{"formula": "ZnIrNbO6", "sg": "P42nm", "xc": "r2SCAN shifted to the HSE06 gap", "theoretical energy difference ΔE (absorption onset minus band gap) [eV]": 0.09, "direct absorption edge (α = 10 μm⁻¹) [eV]": 1.54, "direct absorption coefficient at 589 nm [per μm]": 22, "theoretical maximum power conversion efficiency of a 0.5 μm thick solar cell from direct absorption [%]": 29.6}